Calculated properties

Within r2SCAN meta-GGA, tetragonal MgPt [P4/mmm, #123] is found to have an atomic volume of 15.4 A^3/atom.
the (100) cubic Re4As5S4 surface [F-43m, #216] was studied in r²SCAN+rVV10, where its surface formation energy equals 0.92 J m⁻².